Calculated properties

rev-vdW-DF2 run on reaction Cu(CH3C(O)CHC(CH2)O)(P(CH3)3)* → Cu(P(CH3)3)* + CH3C(O)CHC(CH2)O* on Al/Cu-terminated θ-CuAl2(101) (remark: this method puts whole depositions too far uphill) finished: reaction energy relative to isolated adsorbed species, without coadsorbate interactions = -0.83 eV
r2SCAN meta-GGA run on dimerized Si₀.₅Ge₀.₅(100) (2×1) with one Cl adsorbed on every dimer atom, one impact of a neutral 15 eV Ar atom, perpendicular impact 0.1 Å from the topmost atom (Cl), trajectory 0.10 Å from Cl at +2.0 Å relative to the top and 0.75 Å from Ge at the top, substrate T = 0 K, at the time of greatest force on the projectile (remark: not checked against measurements; one trajectory, not a mean) finished: E_pot − E_pot(slab at rest, projectile at ∞) = 8.48 eV
CCSD(T)//ωB97X-D3(BJ) run on the gas-phase dissociative electron attachment e⁻ + GaCl2(NEtMe) → GaCl(NEtMe)⁻ + Cl (remark: not checked against measurements) finished: 0 K thermochemical limit for the reaction = 2.01 eV
r²SCAN+rVV10 run on clean (100) surface of TiN, surface Ti atom (bonded to 5 N, and to Cl and Ti of the adsorbate; level with the adsorbate-free surface's top heavy atom) beside the adsorbed product of the step TiCl4 → TiCl3* + Cl*, adsorbed at an areal density of 0.86/nm² (remark: not fully relaxed in its magnetic state; the product may have lower forms) finished: minimum Ti–N bond length = 2.09 angstrom, maximum Ti–N bond length = 2.19 angstrom, r(Ti_surf–Cl_ads) = 2.54 angstrom, Ti–Ti_ads bond length = 2.72 angstrom
HSE06 on r²SCAN+rVV10 geometries run on magnesium and hafnium co-doped Al₀.₇₅Sc₀.₂₅N, hexagonal BN-like polymorph with planarity enforced, 2.08% and 2.08% of cation sites respectively, zero pressure, one Al₃₄Sc₁₂HfMgN₄₈ SQS (remark: this method missed its lab check) finished: theoretical bandgap energy (counting any defect levels) = 3.1 eV
r2SCAN meta-GGA run on alpha-Al2O3 [R-3c], C on O's site next to Ga on Al's site, charge 0, C1 symmetry finished: C-Ga bond distance at the defect site = 1.894 angstrom, net spin magnetic moment = 2 Bohr magnetons
r²SCAN on HSE06 geometries run on aluminum nitride (AlN), defect pair of Zn replacing Al and O replacing N, charge +1, spin 1/2, about Cs symmetry, nucleus: N with 3 Al at 1.86 to 1.90 Å and 1 Zn at 1.92 Å, 3.26 Å from the atom with the most spin, mean of 2 alike finished: CQ(¹⁴N) = 1.43 MHz, spin-up minus spin-down electron count in the atom's Voronoi cell = 0.101 electrons
LAK on r²SCAN geometries run on amorphous indium gallium zinc oxide with an atomic ratio of In:Ga:Zn = 1:3:2, O atom (bonded to 1 In, 2 Ga and 1 Zn; to 1 In, 1 Ga and 1 Zn without the defect; 3.64 Å from the defect) at an O vacancy (charge 0; the missing O was bonded to 2 Ga and 2 Zn; nearest metals Zn at 1.5 Å, Ga at 1.5 Å, Zn at 2.3 Å, Ga at 2.3 Å and Ga at 3.5 Å) (remark: such values missed their lab check; a learned potential made the glass; the sign means little, as η is near 1) finished: C_Q (e²qQ/h) of ¹⁷O = 3.04 MHz